| Compound | Symmetry | Method | Electronic density of states near the Fermi level (within about 0.2 eV) [states/eV per atom] | Average band velocity magnitude at E_F [10⁵ m/s] | Modulus of rigidity (Hill average) [GPa] | Polycrystalline Young's modulus (Hill) [GPa] | Elastic stiffness coefficient c11 [GPa] | Elastic stiffness coefficient c12 [GPa] |
|---|---|---|---|---|---|---|---|---|
| NiPtAgAl | No. 99 | DFT-PBE | 0.453 | 5.227 | 41.54 | 113.8 | 164.5 | 132.9 |